Computed values

With rev-vdW-DF2, we obtain for SiH2CH3 coadsorbed with a pre-existing acetylacetonate adlayer (2.6 acac per nm²) on a Co/Si-terminated CoSi(100) slab (1.56 nm² cell, acac: acetylacetonate) (remark: this method missed its lab check on clean surfaces; the clean surface's cell may differ in width) an adsorption energy difference from the bare surface (positive if weaker) of 1.23 eV. Calculations on an O atom (neighbours In at 2.09 Å (which has 5 O), In at 2.11 Å (6 O), In at 2.18 Å (5 O)) in amorphous In-Ga-Zn oxide (In:Ga:Zn = 1:1:2) (defect-free, quenched sample 7, rearranged to a lower form, 1 eV broadening, energy scale calibrated to ZnO's measured peak) with r2SCAN with half a core hole (remark: such values missed their lab check; a learned potential made the glass) yield an O K-edge absorption onset at a cross section of 0.25 Mb of 530.84 eV, an O K-edge absorption centroid position in the 528–548 eV window of 538.34 eV, an energy position of peak 1 of 4 in the O K-edge X-ray absorption near-edge structure of 532.6 eV, an O K-edge NEXAFS peak energy (2nd peak out of 4) of 536.4 eV, an O K-edge absorption peak energy (3rd of 4 peaks) of 539.5 eV and a 4th peak energy in O K-XANES (of 4 peaks) of 541.1 eV. Calculations on defect complex of an oxygen vacancy and an added nitrogen atom near the a-Al2O3/a-InGaZnO4 heterointerface (depth in a-InGaZnO4 = 0.7 Å, relative to interface 2) with HSE (remark: one site in one model; a lower structure may be missing; the passivant doesn't stay bonded at the defect; includes a wider rearrangement of the stack; an unsure charge correction; its depth differs with its charge; not checked against measurements) yield a ΔE_pass relative to N2 molecules, EF at mid-gap of a-InGaZnO4 (negative = exothermic) of 0.97 eV and a passivation reaction energy at the midgap Fermi level of amorphous InGaZnO4, NH3 consumed and 3/2 H2 formed (negative if exothermic) of 2.08 eV. With binary-encounter-Bethe (BEB) theory on G0W0 levels//ωB97X-D3(BJ), we obtain for gaseous RhF3 (name: rhodium trifluoride) (remark: not checked against measurements) a total cross section for ionization by electron impact at 100 eV of 8.63 Å², a total cross section for ionization by electron impact at 200 eV of 7.84 Å², a total cross section for ionization by electron impact at 500 eV of 5.16 Å² and a total cross section for ionization by electron impact at 1000 eV of 3.28 Å². Calculations on Li on Al's site next to Y on Al's site in wurtzite AlN in P63mc (charge -1, spin 1/2, about Cs symmetry, nucleus: Al with 4 N at 1.84 to 1.91 Å, 4.67 Å from the atom with the most spin, mean of 2 alike) with DD-PBE0 on HSE06 geometries yield a ²⁷Al nuclear quadrupole coupling constant (NQCC) of -3.83 MHz and a Voronoi atomic spin population ρ of 0.003 electrons. Calculations on gaseous TiOF2 (name: difluorooxotitanium) with G0W0@ωB97X-D3(BJ)//ωB97X-D3(BJ) (remark: not checked against measurements) yield a binding energy of occupied level 7, counted from the highest, with levels of like energy grouped of 28.1 eV and a binding energy of occupied level 8, counted from the highest, with levels of like energy grouped of 35.9 eV. Calculations on an In atom (neighbours O at 2.15, 2.15, 2.18, 2.18 and 2.39 Å; H at 1.96 Å; nearest metal Zn at 2.87 Å; 1.96 Å from the defect) at an O vacancy holding one H (charge 0; as H on metal; the missing O was bonded to 4 In; nearest metals In at 1.8 Å, In at 2.4 Å, In at 2.7 Å, In at 2.7 Å and Zn at 3.4 Å) in amorphous ternary oxide containing indium and zinc in a mole ratio of 5 to 1 with LAK on r2SCAN geometries (remark: not checked against measurements; a learned potential made the glass; it may ionize in a larger cell; the isotropic part lacks core polarization; this form is never the stable one in HSE06) yield an isotropic ¹¹⁵In HFCC of 50.6 MHz, a ¹¹⁵In A-tensor principal value (smallest by absolute value) of 44.1 MHz, a principal ¹¹⁵In hyperfine coupling constant of intermediate magnitude of 45.0 MHz and a ¹¹⁵In hyperfine interaction along the principal axis of strongest coupling of 62.8 MHz. With r²SCAN, we obtain for aluminum-site strontium (Sr_Al) in MgAl2O4 spinel an unpaired electron number in the q = 0 state of 1 and an unpaired electron number in the q = -1 state of 0.0. Calculations on an ordered monolayer of the carboxylic acid C9H18O2 (R-COOH → RCOO* + H*, R = octyl, H* on a surface anion) on uncoated wurtzite-phase ZnO (10-10) (molecular coverage 3.98 nm⁻², 2 per periodic cell) with rev-vdW-DF2 (remark: this kind of calculation missed its lab check; such changes were mostly too negative) yield a ΔΦ (vacuum level shift, no band bending) of -0.69 eV. Calculations on ZnO:Ca (P6_3mc, N_Ca = 5.9×10²⁰ cm⁻³, substitutional on 1.39% of the Zn sublattice) (periodic dopants in the neutral charge state, lattice vectors of the r2SCAN-relaxed undoped host, spin-orbit effects omitted) with r²SCAN (remark: not checked against measurements) yield a doped-to-undoped conduction band velocity ratio at the filling level for one electron per dopant, corrected for supercell band folding of 1, a conduction-band spectral weight after unfolding, at the energy one electron per impurity atom would reach of 98 %, a Ca-projected weight of the conduction band at the EF expected for one electron per dopant of 0.2 % and a percentage contribution of the replaced atom to the undoped conduction band, at the level it would fill to if each dopant gave one electron of 0.6 %. Calculations on the isolated neutral Os–Ir diatomic system (lowest-energy state found, with respect to the isolated atoms) with scalar-relativistic PBE0 (remark: not checked against measurements) yield a potential energy of interaction with the atoms 0.45 Å apart of 7677.8 eV, a potential energy of interaction with the atoms 0.5 Å apart of 5376.7 eV, a potential energy of interaction with the atoms 0.6 Å apart of 2726.8 eV, a potential energy of interaction with the atoms 0.7 Å apart of 1494.8 eV, a potential energy of interaction with the atoms 0.8 Å apart of 854.2 eV and a potential energy of interaction with the atoms 0.9 Å apart of 500.8 eV. Calculations on the elementary step SiHCl3* → SiHCl2* + Cl* on the Si termination of tetragonal MoSi2(112) at 5.6 nm⁻² I precoverage (simulation cell of 1.24 nm² in the surface plane) with optB88-vdW//rev-vdW-DF2 (remark: not checked against measurements; the surface itself rearranges; the layer rearranges into a higher form than its reference, and a lower one may exist; the search may have missed a lower arrangement of the layer) yield a ΔE_rxn (species adsorbed separately) of 0.55 eV. Calculations on the gas-phase formation of ScBrI2 and HBr from ScBr2I and HI by protonolysis with collision-limit rate theory on ωB97M-V//ωB97X-D3(BJ) (remark: this method missed its lab check on rates; no saddle was found, and the real rate may be far lower) yield an upper bound on log10(k∞/cm³ molecule⁻¹ s⁻¹) at 100 °C of -11.6, an upper bound on log10(k∞/cm³ molecule⁻¹ s⁻¹) at 200 °C of -11.1, an upper bound on log10(k∞/cm³ molecule⁻¹ s⁻¹) at 300 °C of -10.8 and an upper bound on log10(k∞/cm³ molecule⁻¹ s⁻¹) at 400 °C of -10.6. With r²SCAN, we obtain for iron impurity atoms dissolved in Nb4N3 in I4/mmm, no. 139 (chemical potentials bounded by the elemental phases or spontaneous vacancy formation, competing compounds not considered) (remark: this method missed its lab check) a Q (V_Nb mechanism, equilibrium, Nb-rich, from the most stable site) of 4.97 eV and an equilibrium activation energy for diffusion by the Nb vacancy mechanism, relative to its most stable site (N-rich limit) of 3.34 eV. With LAK on r2SCAN geometries, we obtain for an O atom (bonded to 1 In and 2 Ga at 1.81 to 2.07 Å) in amorphous In-Ga-Zn oxide (In:Ga:Zn = 1:4:1) (defect-free, quenched sample 5) (remark: such values missed their lab check; a learned potential made the glass) a ¹⁷O C_Q of 4.46 MHz. Calculations on the etch step (*O)3SiF + HBr(g) → (*O)2SiBrF + *OH (HBr breaking the Si-O back bond) on a-SiO2 (4.1 OH/nm²) (Si site with initial bond lengths Si-F 1.58 Å and Si-O 1.60, 1.61, 1.63 Å, breaking the 1.63 Å bond, 1.45 nm² cell) with HSE06-D3(BJ)//r2SCAN+rVV10 (remark: r2SCAN+rVV10 missed its lab check on barriers; one patch of a glass that a learned potential made; one site of one small amorphous model; the reference surface relaxed to a lower form; the surface is metastable, as it has a lower form) yield a barrier height ΔE‡ above the adsorbed pre-reaction complex of 1.31 eV, a transition state energy ETS referenced to the free reactants of 0.97 eV, a reverse barrier height of 1.64 eV and an effective activation energy Ea,eff (greatest rise from any state to any later state) of 1.31 eV. Calculations on an oxygen–aluminum defect pair (O_C–Al_Si) in 4H-SiC (most stable configuration of each charge state) with DD-r2SCAN (remark: not checked against measurements) yield a (+/0) defect level above the top of the valence band of 2.67 eV, a pressure derivative of the (+1/0) level position above the valence-band maximum of 22 meV/GPa and a d[EC − ε(+1/0)]/dP of -19 meV/GPa. Calculations on an O atom (neighbours Zn at 1.95 Å (which has 4 O), Zn at 1.98 Å (3 O), Ga at 2.00 Å (4 O), Zn at 2.10 Å (4 O); 2.28 Å from the defect) at an O vacancy (charge 0; the missing O was bonded to 2 Ga and 2 Zn; nearest metals Ga at 1.5 Å, Zn at 1.5 Å, Ga at 1.9 Å, Zn at 2.9 Å and Ga at 3.5 Å) in amorphous ternary oxide containing gallium and zinc in a mole ratio of 1 to 2 with r²SCAN (remark: not checked against measurements; a learned potential made the glass; with the core hole its sign may differ) yield an initial-state O 1s core-level shift (CLS) from the mean O binding energy in the defect-free film of -0.21 eV and an initial-state ΔBE(O 1s) vs. the same atom without the defect of 0.18 eV. Calculations on interstitial H near the interface of GeO2 on Ge(110) (1.3 Å into the amorphous GeO2 from interface 2, bonded to 1 O at charge +1, bonded to 1 O at charge -1) with TASK (remark: one site in one model; shallow levels aren't counted; its rebonding leaves an atom further out short of a bond; the H stays a proton, with its electrons on the stack's own atoms; its depth differs with its charge) yield a ground-state charge state in the p-type limit (EF at the Ge VBM) of 1 e and a defect charge state with the Fermi level at the Ge conduction band edge of -1 e. Calculations on an O atom (bonded to 4 In at 2.11 to 2.24 Å) (the higher in coupling of 2 such) in amorphous ternary oxide containing indium and zinc in a mole ratio of 2 to 1 (quenched structure 7, no defects) with LAK on r2SCAN geometries (remark: such values missed their lab check; a learned potential made the glass) yield a ¹⁷O C_Q of 3.28 MHz. Calculations on gaseous RuCl(OH) (name: chloro(hydroxo)ruthenium) with binary-encounter-Bethe (BEB) theory on G0W0 levels//ωB97X-D3(BJ) (remark: not checked against measurements) yield a maximum total ionisation cross section by electron impact of 11.3 Å² and an energy of the electron-impact ionisation cross-section maximum of 76 eV. Calculations on a Zn atom (neighbours O at 2.01, 2.01 and 2.02 Å; H at 1.75 Å; nearest metal Ga at 2.86 Å; 1.75 Å from the defect) at an O vacancy holding two H (charge 0; as two H on metals; the missing O was bonded to 1 Ga and 3 Zn; nearest metals Ga at 1.6 Å, Zn at 2.1 Å, Zn at 2.2 Å, Zn at 2.7 Å and Zn at 3.4 Å) in amorphous mixed oxide of indium, gallium and zinc in the atomic proportions 1:3:6 with LAK on r2SCAN geometries (remark: such values missed their lab check; a learned potential made the glass) yield a nuclear quadrupole coupling constant C_Q of ⁶⁷Zn of 45.8 MHz and an asymmetry parameter η of the electric field gradient tensor of 0.13. Calculations on polar o-HfO2 with 6.25% of the cations replaced by Sc and 1.56% of the O sites left vacant as compensation (uniform cation-plane-crossing switching path through Pbcm (oxygen crosses), (111) film, ε_biax = -1%, one quasirandom Hf30Sc2O63 cell) with r²SCAN (remark: not checked against measurements) yield an activation barrier for ferroelectric switching of 173.3 meV per formula unit, a reaction energy of polarization switching, E_final − E_initial, without dopant rearrangement of 4.7 meV per formula unit and a half the switched polarization along c of 67.8 μC/cm². Calculations on an oxygen–nitrogen defect pair (O_Se–N_Se) in 2H-WSe2 (2H polytype, at the measured lattice, charge -1, C3v symmetry, local vibrational mode: the highest of 5, shared by the defect's N and O) with r²SCAN yield a Δω_harm (¹⁴N → ¹⁵N at the defect N) of -13.8 cm-1 and a ν_harm(¹⁸O) − ν_harm(¹⁶O) for isotopic substitution of the defect O of -14.7 cm-1. Calculations on a vacancy–calcium defect pair (Vac_Ga–Ca_Ga) in β-Ga2O3 (charge -1, spin 1/2, on the Ga site with 4 O at a mean 1.84 Å and the Ga site with 6 O at a mean 2.00 Å, about C1 symmetry, nucleus: Ga with 4 O at 1.83 to 1.85 Å, 3.96 Å from the atom with the most spin) with HSE (remark: the isotropic part lacks core polarization) yield a ⁶⁹Ga isotropic hyperfine coupling of 4.48 MHz and a ⁶⁹Ga anisotropic hyperfine parameter b (A∥ = a + 2b) of 0.96 MHz. Calculations on the elementary step AlH(CH3)2* → Al(CH3)2* + H* on NiAl(110) (Al/Ni termination) precovered with 3.7 cyclopentadienyl (Cp) per nm² (simulation cell of 1.64 nm² in the surface plane) with RPBE//rev-vdW-DF2 (remark: an adsorbed state may be short-lived; the layer rearranges into a higher form than its reference, and a lower one may exist) yield an activation energy of the reverse reaction from the separately adsorbed products of 0.06 eV. Calculations on a surface O atom (bonded to 3 Hf, and to Al of the adsorbate; 2.5 Å below the adsorbate-free surface's top heavy atom) beside intact adsorbed AlHMe2 on a-HfO2 (6.7 OH/nm²) (adsorbed at an areal density of 0.84/nm²) with PBEsol ΔSCF on r2SCAN+rVV10 geometries (remark: its lab check passed, but had no case like this; one small patch, and a learned potential made the glass) yield an EB(O 1s) (adsorbate-free surface E_vac = 0, calibrated to one experimental line) of 535.19 eV and a XPS chemical shift of O 1s from the substrate component of 0.68 eV. Calculations on the band of the O-H stretch of OH bonded to Ga and In (one mode per cell) at the reacting site before the step O-H* + Si(OEt)4 → O-Si(OEt)3* + EtOH on amorphous InGaZnO4 with 6.9 OH per nm² (1.2 nm² cell) with GGA-PBEsol (remark: such values missed their lab check in r2SCAN+rVV10; one small patch, and a learned potential made the glass) yield an ω_harm of 3670 cm-1. With GGA-PBEsol, we obtain for GaSb in F-43m, no. 216 ((110)[001] shear loading, all other σij = 0) a Cauchy shear stress τ under 21% shear deformation of 7.06 GPa, a Cauchy shear stress τ under 24.5% shear deformation of 7.60 GPa, a Cauchy shear stress τ under 26.8% shear deformation of 7.77 GPa, a Cauchy shear stress τ under 28% shear deformation of 7.76 GPa and a Cauchy shear stress τ under 29.8% shear deformation of 7.47 GPa. Calculations on a Zn atom (bonded to 4 O at 1.95 to 2.05 Å) in amorphous mixed oxide of indium, gallium and zinc in the atomic proportions 2:1:1 (quenched structure 8, no defects) with r2SCAN with semicore states (remark: such values missed their lab check; a learned potential made the glass) yield a nuclear quadrupole coupling constant C_Q of ⁶⁷Zn of 21.8 MHz. With rev-vdW-DF2, we obtain for the reaction CH3CH2CH3* → CH3CH2CH2* + H* on Al-terminated D023-ZrAl3(110) (remark: not checked against measurements) a ΔE_rxn (species adsorbed separately) of 0.18 eV. With r2SCAN+rVV10 with PBEsol's Born charges and ε∞, we obtain for rutile TiO2 with 4 interstitial H and 1 Ti vacancy in 16 formula units (stress-free P1 phase, most stable arrangement tested, ideal rutile frame with a ≤ b, single-domain state at fixed strain and 0 K) (remark: this method missed its lab check; the rutile cell can't hold a distortion that may lower it; the cell is polar, so this may be a frozen ferroelectric's response; undoped rutile TiO2 comes out much too soft) an effective dielectric constant along the c axis over a ±1 MV/cm field range of 199, an electric polarisation induced by a 1 MV/cm field in the less polarisable sense of the c axis of 17.47 μC/cm², a stored energy density U for a 1 MV/cm field in the less polarizable sense of the c axis of 7.78 J/cm³, a field-induced polarisation along c at 1 MV/cm, softer sense of 17.59 μC/cm² and a stored energy density at 1 MV/cm along c (softer field polarity) of 7.78 J/cm³.